DFT results

| formula | symmetry | theory | result |
|---|---|---|---|
| Sr6Bi2SbN | P21/c | r2SCAN+rVV10 shifted to the HSE06 gap | n(589 nm, E ⊥ ab) 3.86; RI at 589 nm (along b) 3.90; refractive index n along [100] at λ = 589 nm 4.00 |
| Ba4PNI2 | P2/m | r2SCAN+rVV10 shifted to the HSE06 gap | refractive index for 589 nm light polarised parallel to the c-axis 2.58; RI at 589 nm (along b) 2.64; refractive index n at 589 nm for polarisation normal to (100) 2.64 |